Simulation summary

- 4H-SiC, Co(Si), 4H, hexagonal silicon site, +1 charge state, defect density 1e20 cm⁻³, electron-phonon scattering neglected, isotropic average: HSE06 (partly with r²SCAN force constants) + T-matrix and Boltzmann transport (remark: the same calculation in r2SCAN missed its lab check on dopants that give free carriers; the defect's scattering is probably a little low; from a small supercell, whose images affect the defect strongly) κL (300 K, defect IFC perturbation only) 380 W/(m K)